First-principles data

* the gas-phase ion-pair formation e⁻ + Hdmae → CH2NMe2⁺ + CH2OH⁻ + e⁻, parent molecule: 2-dimethylaminoethanol: PBE0-D3(BJ)//ωB97X-D3(BJ) (remark: not checked against measurements) thermodynamic threshold energy at 0 K 9.24 eV
* SiH3N(CH3)2(ads) on CoSi2(111) with Si termination and a precoverage of 16.1 Si/nm², periodic surface cell of 1.12 square nanometres: r2SCAN+rVV10//rev-vdW-DF2 (remark: the same calculation in rev-vdW-DF2 missed its lab check on clean surfaces) adsorption energy, with more negative values meaning stronger binding -1.00 eV, adsorption energy relative to that on the clean surface (positive = destabilized) 0.15 eV
* CH3NHC(ads) → CH3NC(ads) + H(ads) on Ni-terminated δ-Ni2Si(100) (axes b < a < c): r2SCAN+rVV10//rev-vdW-DF2 (remark: the same calculation in rev-vdW-DF2 missed its lab check) energy barrier for the surface reaction from the adsorbed initial state 1.17 eV
* alpha-quartz SiO2 (space group P3221, no. 154), N-Sn pair (NO–SnSi), charge -1, atom: N with 1 Si at 1.64 Å and 1 Sn at 1.90 Å, part of the defect: r2SCAN meta-GGA ground-state Bader charge of N -1.81 e